DFT results

tetragonal SrCoGe in P4/nmm by r2SCAN+rVV10 => E_exf per unit area 53.7 meV Å⁻², energy of exfoliation 146 meV atom⁻¹, density of states D(E_F) of the free-standing layer 0.80 per eV per atom, work function of the layer 2.82 eV, monolayer total magnetic moment 0.32 μB per formula unit
orthorhombic NiSe5 in Cmmm by r2SCAN+rVV10 => E_exf per unit area 22.3 meV Å⁻², energy of exfoliation 71 meV atom⁻¹, exfoliation energy relative to a lower-energy bulk stacking 24.0 meV Å⁻², density of states D(E_F) of the free-standing layer 0.26 per eV per atom, work function of the layer 4.85 eV
Nb2VS6 in C2/m by r2SCAN+rVV10 => E_exf per unit area 20.8 meV Å⁻², energy of exfoliation 69 meV atom⁻¹, exfoliation energy relative to a lower-energy bulk stacking 23.0 meV Å⁻², density of states D(E_F) of the free-standing layer 0.40 per eV per atom, work function of the layer 5.75 eV
rhombohedral VS2 (vanadium disulfide) in R-3m by r2SCAN+rVV10 => E_exf per unit area 21.4 meV Å⁻², energy of exfoliation 65 meV atom⁻¹, exfoliation energy relative to a lower-energy bulk stacking 23.8 meV Å⁻², single-layer ionisation potential 5.72 eV
NbS2Br2 in C2/m by r2SCAN+rVV10 => E_exf per unit area 14.5 meV Å⁻², energy of exfoliation 54 meV atom⁻¹, single-layer ionisation potential 5.90 eV, electron affinity of the monolayer 4.02 eV
rhombohedral Nb3Br8 (triniobium octabromide) in R-3m by r2SCAN+rVV10 => E_exf per unit area 16.7 meV Å⁻², energy of exfoliation 66 meV atom⁻¹, vacuum level shift ΔE_vac across the layer 0.05 eV, monolayer total magnetic moment 1 μB per formula unit
triclinic CuP10 in P-1 by r2SCAN+rVV10 => E_exf per unit area 19.3 meV Å⁻², energy of exfoliation 41 meV atom⁻¹, single-layer ionisation potential 5.33 eV, electron affinity of the monolayer 3.92 eV
rhombohedral Sr2IrGe in R3m by r2SCAN+rVV10 => E_exf per unit area 45.0 meV Å⁻², energy of exfoliation 178 meV atom⁻¹, density of states D(E_F) of the free-standing layer 0.89 per eV per atom, work function of the layer 2.90 eV, monolayer total magnetic moment 0.30 μB per formula unit
monoclinic Ni2PtSe6 in C2/m by r2SCAN+rVV10 => E_exf per unit area 26.7 meV Å⁻², energy of exfoliation 101 meV atom⁻¹, single-layer ionisation potential 5.43 eV
trigonal ErAgP2Se6 in P-31c by r2SCAN+rVV10 (remark: 4f levels left out) => E_exf per unit area 16.5 meV Å⁻², energy of exfoliation 62 meV atom⁻¹, single-layer ionisation potential 6.00 eV, electron affinity of the monolayer 3.96 eV
monoclinic LaNI in C2/m by r2SCAN+rVV10 => E_exf per unit area 14.4 meV Å⁻², energy of exfoliation 36 meV atom⁻¹, exfoliation energy relative to a lower-energy bulk stacking 14.7 meV Å⁻²
HgSnSe in R3m by r2SCAN+rVV10 => E_exf per unit area 15.5 meV Å⁻², energy of exfoliation 63 meV atom⁻¹, exfoliation energy relative to a lower-energy bulk stacking 26.2 meV Å⁻², vacuum level shift ΔE_vac across the layer 0.90 eV, monolayer thickness t (top to bottom atomic plane) 4.96 Å
monoclinic CrVSe4 in P2/m by r2SCAN+rVV10 => E_exf per unit area 21.1 meV Å⁻², energy of exfoliation 69 meV atom⁻¹, exfoliation energy relative to a lower-energy bulk stacking 21.8 meV Å⁻², work function of the layer 5.65 eV, monolayer thickness t (top to bottom atomic plane) 3.09 Å
orthorhombic SnSbF5 in Pbcm by r2SCAN+rVV10 => E_exf per unit area 31.9 meV Å⁻², energy of exfoliation 109 meV atom⁻¹, exfoliation energy of the unrelaxed monolayer 44.8 meV Å⁻², single-layer ionisation potential 6.68 eV
TaS2 in Fmm2 by r2SCAN+rVV10 => E_exf per unit area 20.7 meV Å⁻², energy of exfoliation 66 meV atom⁻¹, exfoliation energy relative to a lower-energy bulk stacking 22.1 meV Å⁻², density of states D(E_F) of the free-standing layer 0.57 per eV per atom, work function of the layer 5.93 eV
monoclinic ThS2Cl2 in C2/m by r2SCAN+rVV10 => E_exf per unit area 12.4 meV Å⁻², energy of exfoliation 56 meV atom⁻¹, single-layer ionisation potential 6.48 eV
orthorhombic TaNiSe3 in Ama2 by r2SCAN+rVV10 => E_exf per unit area 15.0 meV Å⁻², energy of exfoliation 31 meV atom⁻¹, exfoliation energy relative to a lower-energy bulk stacking 26.8 meV Å⁻², density of states D(E_F) of the free-standing layer 0.56 per eV per atom, work function of the layer 5.41 eV
monoclinic Au3Sb2F18 in P21/c by r2SCAN+rVV10 => E_exf per unit area 25.7 meV Å⁻², energy of exfoliation 46 meV atom⁻¹, single-layer ionisation potential 9.48 eV, electron affinity of the monolayer 8.25 eV
In(IO3)3 in R-3 by r2SCAN+rVV10 => E_exf per unit area 37.1 meV Å⁻², energy of exfoliation 117 meV atom⁻¹, single-layer ionisation potential 7.24 eV
monoclinic PdSnTe4 in P2/m by r2SCAN+rVV10 => E_exf per unit area 30.1 meV Å⁻², energy of exfoliation 150 meV atom⁻¹, work function of the layer 5.02 eV, monolayer thickness t (top to bottom atomic plane) 3.33 Å, stacking period per layer in the parent crystal 5.47 Å
monoclinic HfSn2F8 in C2/m by r2SCAN+rVV10 => E_exf per unit area 12.5 meV Å⁻², energy of exfoliation 40 meV atom⁻¹, single-layer ionisation potential 6.71 eV
trigonal Zr(HPO3)2 (zirconium phosphite) in P-3m1 by r2SCAN+rVV10 => E_exf per unit area 17.4 meV Å⁻², energy of exfoliation 41 meV atom⁻¹, single-layer ionisation potential 6.91 eV, electron affinity of the monolayer 1.94 eV, monolayer thickness t (top to bottom atomic plane) 6.06 Å
tetragonal CaCoP in P4/nmm by r2SCAN+rVV10 => E_exf per unit area 56.6 meV Å⁻², energy of exfoliation 133 meV atom⁻¹, density of states D(E_F) of the free-standing layer 0.25 per eV per atom, single-layer band overlap 0.09 eV, work function of the layer 3.07 eV
rhombohedral GdHBrF in R-3m by r2SCAN+rVV10 => E_exf per unit area 14.4 meV Å⁻², energy of exfoliation 23 meV atom⁻¹, single-layer ionisation potential 7.69 eV, electron affinity of the monolayer 3.89 eV
ZrSeS in Pmn21 by r2SCAN+rVV10 => E_exf per unit area 16.7 meV Å⁻², energy of exfoliation 67 meV atom⁻¹, exfoliation energy relative to a lower-energy bulk stacking 16.9 meV Å⁻², single-layer ionisation potential 6.21 eV
monoclinic HfTeSe4 in P2/m by r2SCAN+rVV10 => E_exf per unit area 17.8 meV Å⁻², energy of exfoliation 77 meV atom⁻¹, single-layer ionisation potential 5.80 eV, electron affinity of the monolayer 4.57 eV
tetragonal CaCoSi in P4/nmm by r2SCAN+rVV10 => E_exf per unit area 65.9 meV Å⁻², energy of exfoliation 164 meV atom⁻¹, density of states D(E_F) of the free-standing layer 0.77 per eV per atom, work function of the layer 2.91 eV, monolayer thickness t (top to bottom atomic plane) 4.82 Å
monoclinic Hf2TaSe6 in C2/m by r2SCAN+rVV10 => E_exf per unit area 18.8 meV Å⁻², energy of exfoliation 72 meV atom⁻¹, exfoliation energy relative to a lower-energy bulk stacking 20.8 meV Å⁻², density of states D(E_F) of the free-standing layer 0.30 per eV per atom, work function of the layer 5.01 eV
triclinic TiICl2 in P-1 by r2SCAN+U+rVV10 => E_exf per unit area 10.4 meV Å⁻², energy of exfoliation 48 meV atom⁻¹, exfoliation energy relative to a lower-energy bulk stacking 12.1 meV Å⁻²
monoclinic TaTcS4 in Pm by r2SCAN+rVV10 => E_exf per unit area 22.7 meV Å⁻², energy of exfoliation 67 meV atom⁻¹, single-layer ionisation potential 5.95 eV
orthorhombic PbO (lead(II) oxide) in Pnma by r2SCAN+rVV10 => E_exf per unit area 22.4 meV Å⁻², energy of exfoliation 70 meV atom⁻¹, single-layer ionisation potential 5.10 eV
monoclinic C4H4CdN4O6 in P21/c by r2SCAN+rVV10 => E_exf per unit area 21.7 meV Å⁻², energy of exfoliation 38 meV atom⁻¹, exfoliation energy of the unrelaxed monolayer 28.9 meV Å⁻², single-layer ionisation potential 7.11 eV, electron affinity of the monolayer 4.60 eV